Computed values

[DD-PBE0] interstitial oxygen in amorphous gallium zinc oxide (Ga:Zn = 1:1), where the defect of charge 0 is a peroxide species, first O coordinated to Ga at 1.93 Å and Zn at 2.02 Å, second to Zn at 1.96 and 1.96 Å, EF at the bottom of the conduction band, with respect to 1/2 O₂ (remark: a learned potential made the glass; not checked against measurements, and a related check on crystals missed; one site in one model; may include the glass's own relaxation): defect formation energy, q = 0 = 1.37 eV, defect formation energy, q = -2 = -2.52 eV
[harmonic transition-state theory on optB88-vdW//rev-vdW-DF2] decomposition of Si₃H₈* into SiH₃SiH₂SiH₂* and H* over Si-terminated C54 TiSi₂(111) with CH₃ preadsorbed at 10.3 × 10¹⁴ cm⁻², A = 1.36 nm² (remark: the same calculation in rev-vdW-DF2 missed its lab check on clean surfaces' barriers; the surface itself rearranges; it may split as it lands; the layer has a lower arrangement that the search missed; the layer rearranges into a lower form than its reference; may include a further rebuilding of the surface; the barrier may be too low, as DFT didn't follow the whole path): log10(kf/s⁻¹) at 200 °C = -7.4, log10(kf/s⁻¹) at 300 °C = -4.0, log10(kf/s⁻¹) at 400 °C = -1.6
[DFT-PBEsol] otherwise H-covered Si(111), band of the Si-H stretch of SiH bonded to two Cl and Si (one mode per cell) at the reacting site after the step SiHCl3(g) → SiHCl2* + Cl* (at two neighbouring top atoms (bare Si and bare Si)), 1.2 nm² cell (remark: not checked against measurements; the product may have lower forms; rough, from few k-points): IR intensity per cell summed over both in-plane directions = 92 km/mol
[ωB97X-D3(BJ)] the transition state of the gas-phase protolysis Ti(N(CH3)2)2Cl2 + CH3OH → Ti(N(CH3)2)(CH3O)Cl2 + HN(CH3)2, singlet path: length of the developing hydrogen–nitrogen bond = 1.40 Å, Mayer bond order of the incipient H···N bond = 0.32
[HSE06 ΔSCF on r²SCAN geometries] amorphous In-Zn oxide (In:Zn = 1:3), O atom (neighbours Zn at 1.93 Å (which has 4 O), Zn at 1.97 Å (4 O), Zn at 1.98 Å (4 O), Zn at 2.40 Å (4 O); 2.7 Å from the defect) at an O vacancy holding one H (charge +1; as H on metal; the missing O was bonded to 4 Zn; nearest metals Zn at 1.9 Å, Zn at 2.0 Å, Zn at 2.0 Å, Zn at 3.0 Å and Zn at 3.5 Å) (remark: not checked against measurements; a learned potential made the glass; without the cell's charged background, about 0.2 eV higher per unit of positive charge): O 1s XPS binding energy shift vs. the mean over O atoms in the defect-free film = 0.16 eV
[ωB97M-V//ωB97X-D3(BJ)] gas-phase protolysis MoH2(EtCp)2 + HCl → MoH2(EtCp)Cl + EtCpH, EtCpH: 1-ethylcyclopentadiene: Eckart tunnelling correction κ for the highest-energy TS at 100 °C = 1, Eckart tunnelling correction κ for the highest-energy TS at 200 °C = 1, Eckart tunnelling correction κ for the highest-energy TS at 300 °C = 1, Eckart tunnelling correction κ for the highest-energy TS at 400 °C = 1
[optB86b-vdW on r²SCAN geometries] Al1 Ni1 (Pm3̄m), Al-site Nb (NbAl) (remark: not checked against measurements): solution energy of Nb relative to bulk Nb and bulk Al = 1.48 eV
[DFT-r2SCAN] P1 Ta1 (I4₁md), freestanding 3.04-nm-thick (112)-oriented thin film, thickness: 28 atomic layers, surfaces: nonequivalent, top termination: Ta (remark: this method missed its lab check on elements' work functions; magnetic here, unlike the bulk, perhaps spuriously): electron work function W, mean of the top and bottom sides = 4.15 eV